C20H24N2O14Rb2 (P-1) | r2SCAN + SOC | r2SCAN gap with SOC 1.98 eV
InNbF6 (R-3) | DFT (r2SCAN) | electric field gradient V$_{zz}$ at In -2.57 ×10²¹ V/m² | EFG asymmetry (In) 0.00 | magnitude of C$_Q$(In) 48.0 MHz | highest-frequency In NQR line 8.00 MHz | electric field gradient V$_{zz}$ at Nb -1.57 ×10²¹ V/m² | EFG asymmetry (Nb) 0.00
Mn2Ga2Ge (C2/m) | DFT (r2SCAN) | Ge 4s electron count per atom (filled states) 1.4 | germanium 4s band centre (filled states only, Fermi level at zero) -9.34 eV | Ge 4p electron count per atom (filled states) 2.9 | germanium 4p band centre (filled states only, Fermi level at zero) -3.92 eV
Sr$_2$Cu$_4$Ge$_3$Sb (P$\bar{4}$m2, #115) | DFT (r2SCAN) | Sr 4d PDOS at E$_F$ (states/eV/Sr atom) 0.35 | Cu 3d PDOS at E$_F$ (states/eV/Cu atom) 0.15 | Ge 4s PDOS at E$_F$ (states/eV/Ge atom) 0.042 | Ge 4p PDOS at E$_F$ (states/eV/Ge atom) 0.58 | Sb 5s PDOS at E$_F$ (states/eV/Sb atom) 0.060 | Sb 5p PDOS at E$_F$ (states/eV/Sb atom) 0.29
Na6MgO4 (P63mc) | DFT (r2SCAN) | average partial charge on sodium by Bader partitioning 0.83 e | average partial charge on magnesium by Bader partitioning 1.69 e | average partial charge on oxygen by Bader partitioning -1.67 e
ZrTa(PO$_4$)$_3$ (R3c, #161) | DFT (r2SCAN) | computed band gap E$_g$ 4.35 eV
TcK$_{2}$RbO$_{4}$ (I$\bar{4}$2m, No. 121) | DFT (r2SCAN) | bulk modulus K 34 GPa
BaAu2Ga3 (C2/m) | DFT (r2SCAN) | density of states at the Fermi level 0.43 per eV per atom
Ni$_7$GaAs$_2$Te$_2$ (I4/mmm, #139) | DFT (r2SCAN) | spectral width of the hyperbolic regime 0.26 eV | mean imaginary dielectric constant ε₂ due to interband transitions at wavelengths of 800 to 2500 nm 49
Ca$_2$MgPtAl$_3$Ge$_2$ (Amm2, #38) | DFT (r2SCAN) | absorption cross section per particle volume (C$_{abs}$/V) for a small sphere immersed in water, 400 to 700 nm 12 μm²/μm³ | absorption cross section per particle volume (C$_{abs}$/V) for a small sphere immersed in water, 700 to 1350 nm 3.8 μm²/μm³
Na$_3$Li$_3$CoCl$_8$ (R$\bar{3}$m, #166) | r2SCAN+U shifted to the HSE06 gap | optical absorption edge at 1 μm⁻¹ (direct transitions only) 5.12 eV | computed absorption onset energy minus bandgap 0.60 eV | optical absorption edge at 10 μm⁻¹ (direct transitions only) 5.85 eV | α$_{dir}$(589 nm) 0.00 per μm | ideal PCE at 0.5 μm absorber thickness (direct transitions only) 0.0 %
V$_4$MoAl (P4/mmm, #123) | DFT (r2SCAN) | magnitude of C$_Q$(Al) 4.55 MHz | highest-frequency Al NQR line 1.37 MHz
GdTc$_4$Ge$_2$ (Cmmm, #65) | DFT (r2SCAN) | magnitude of C$_Q$(Ge) 24.3 MHz | highest-frequency Ge NQR line 4.06 MHz
Ag2Ni2TeO6 (C2/m) | r2SCAN+U | abs(m$_{spin}$) on Ni (SOC) 1.68 μB
KCaMoCl6 (P-31c) | r2SCAN+U+rVV10 shifted to the HSE06 gap | long-wavelength refractive index 1.74 | high-frequency dielectric constant 3.04 | real part of the complex refractive index at 589 nm 1.78 | static electronic birefringence 0.019 | birefringence at 589 nm 0.021 | Abbe number (ν$_d$) 30
FeCo2Zn (P4/mmm) | DFT (r2SCAN) | mean imaginary dielectric constant ε₂ due to interband transitions at wavelengths of 800 to 2500 nm 32
CrIr4Ga3 (P4/mmm) | DFT (r2SCAN) | Cr 3d PDOS at E$_F$ (states/eV/Cr atom) 0.67 | Ir 5d PDOS at E$_F$ (states/eV/Ir atom) 0.29 | Ga 4s PDOS at E$_F$ (states/eV/Ga atom) 0.004 | Ga 4p PDOS at E$_F$ (states/eV/Ga atom) 0.043
Zr$_5$Cu$_4$Zn (P4/mmm, #123) | DFT (r2SCAN) | average partial charge on zirconium by Bader partitioning 1.22 e | average partial charge on copper by Bader partitioning -1.25 e | average partial charge on zinc by Bader partitioning -1.08 e
Mn$_2$NiPtSb$_2$ (R3m, #160) | DFT (r2SCAN) | enthalpy of formation -0.48 eV/atom
WRuRhPt (Pmmm, #47) | DFT (r2SCAN) | real part of the dielectric constant at a wavelength of 633 nm -0.38 | imaginary part of the dielectric constant at a wavelength of 633 nm 48
NbV$_5$Mo$_2$ (I4/mmm, #139) | DFT (r2SCAN) | ε$_2$ at 0.5 eV excluding the intraband (Drude) term 84 | ε$_2$ at 0.75 eV excluding the intraband (Drude) term 43 | ε$_2$ at 1 eV excluding the intraband (Drude) term 30 | ε$_2$ at 1.25 eV excluding the intraband (Drude) term 26 | ε$_2$ at 1.5 eV excluding the intraband (Drude) term 25 | ε$_2$ at 2 eV excluding the intraband (Drude) term 26
Sr2InSn (P21/m) | DFT (r2SCAN) | ρλ product along the least favorable axis 132 ×10⁻¹⁶ Ω m²
La$_2$FeCo$_3$Si$_4$ (P$\bar{4}$m2, #115) | DFT (r2SCAN) (remark: metallic, and in good metals electrons carry most of the heat) | B/G ratio 1.42 | v$_l$ 5.69 km/s | transverse speed of sound 3.43 km/s | average speed of sound 3.79 km/s | characteristic Debye temperature Θ 444 K | theoretical minimum κ$_L$ 1.1 W m-1 K-1
C$_4$H$_6$CuO$_6$ (P2$_1$/c, #14) | r2SCAN+rVV10 | in-plane hole effective mass m*$_h$,∥ 7.2 m₀ | density of states effective mass of holes 8.3 m₀ | hole effective density of states (Nv) at 300 K 6e+20 cm⁻³ | energy separation to the next valence band of the same spin 0.00 eV | depth of the opposite-spin valence-band top below the VBM 0.08 eV